Simulation summary

AsGa4P3 (Cm)
functional: GGA-PBEsol
ΔEf: -0.38 eV atom⁻¹

Co9MoV2 (R3m)
functional: GGA-PBE
ΔEf: -0.13 eV atom⁻¹

AlGaNP (Pmm2)
functional: BLYP
remark: doubtful: it includes the strain energy of another functional's geometry
ΔEf: -0.55 eV atom⁻¹

Cd2HgSe3 (P3m1)
functional: LDA
ΔEf: -0.38 eV atom⁻¹

Se3Te5V2W2 (P3m1), spins ferromagnetic
functional: rev-vdW-DF2
ΔEf: -0.33 eV atom⁻¹

GaInS3 (R-3)
functional: GGA-PBE
ΔEf: -0.51 eV atom⁻¹

GeHfO8Zr2 (I-42m)
functional: GGA-PBEsol
ΔEf: -3.11 eV atom⁻¹

Hf2ZrGeO8 (R3m)
functional: MACE-MPA-0 (machine-learned potential)
ΔEf: -2.98 eV atom⁻¹

SbGaSe2Te (R3m)
functional: GGA-PBEsol
remark: doubtful: it includes the strain energy of another functional's geometry
ΔEf: -0.27 eV atom⁻¹

Au3InSn4 (P-3m1)
functional: GGA-PBEsol
ΔEf: -0.14 eV atom⁻¹

HgZnO2 (P3m1)
functional: GGA-PBE
remark: doubtful: it includes the strain energy of another functional's geometry
ΔEf: -0.72 eV atom⁻¹

NbGe2 (Fddd)
functional: MACE-MPA-0 (machine-learned potential)
ΔEf: -0.38 eV atom⁻¹
experimental value: NbGe2 (hexagonal, P6222): formation enthalpy -87.1 kJ/mol (298 K, derived from disproportionation temperature and thermodynamic data)

AgCrF6Zn (P4_2nm)
functional: PBE+U
ΔEf: -2.46 eV atom⁻¹

Pb2ZrTiO6 (P4/mmm)
functional: GGA-PBE
remark: doubtful: it includes the strain energy of another functional's geometry
ΔEf: -2.35 eV atom⁻¹

SnSi3C4 (Cm)
functional: GGA-PBEsol
ΔEf: 0.09 eV atom⁻¹

MoReS4 (P-6m2)
functional: SCAN
remark: doubtful: it includes the strain energy of another functional's geometry
ΔEf: -0.60 eV atom⁻¹

S8SiSn3 (R-3m)
functional: GGA-PBE
remark: doubtful: it includes the strain energy of another functional's geometry
ΔEf: -0.38 eV atom⁻¹

Zr4GeO10 (Immm)
functional: GGA-PBEsol
ΔEf: -2.96 eV atom⁻¹

CdO8W2Zn (P2)
functional: GGA-PBEsol
ΔEf: -1.93 eV atom⁻¹

GeSnTa2 (P-6m2)
functional: r²SCAN
ΔEf: 1.25 eV atom⁻¹

Ge3HfO8 (Immm)
functional: GGA-PBE
ΔEf: -1.98 eV atom⁻¹

B2 LaMg (Pm-3m)
functional: PET-OMAD-S (machine-learned potential)
ΔEf: -0.14 eV atom⁻¹
experimental value: formation enthalpy -24.3 kJ/mol (298 K)

BaSc2Zr (P-6m2)
functional: GGA-PBEsol
ΔEf: 0.25 eV atom⁻¹

Ga2MnNi3W2 (Pn-3m)
functional: GGA-PBE
ΔEf: 0.01 eV atom⁻¹

La3TiO6 (P-62m)
functional: r²SCAN
ΔEf: -3.41 eV atom⁻¹

AsB3PSb (P3m1)
functional: GGA-PBE
ΔEf: 0.10 eV atom⁻¹

Cs6Mn2O5 (P42/mnm)
functional: PBE+U
ΔEf: -1.47 eV atom⁻¹

Pb2SeTe (P4/mmm)
functional: GGA-PBE
remark: doubtful: it includes the strain energy of another functional's geometry
ΔEf: -0.45 eV atom⁻¹

CdMn2O4 (I4_1/a)
functional: LAK
remark: not the ground state; doubtful: it includes the strain energy of another functional's geometry
ΔEf: -1.98 eV atom⁻¹

IIn4N (P3m1)
functional: SevenNet-l3i5 (machine-learned potential)
remark: doubtful: it includes the strain energy of another functional's geometry
ΔEf: 0.12 eV atom⁻¹

SnPb3Se2Te2 (Pm)
functional: optB88-vdW
remark: doubtful: it includes the strain energy of another functional's geometry
ΔEf: -0.46 eV atom⁻¹

AsPd2SbSr (I4mm)
functional: GGA-PBEsol
ΔEf: -0.77 eV atom⁻¹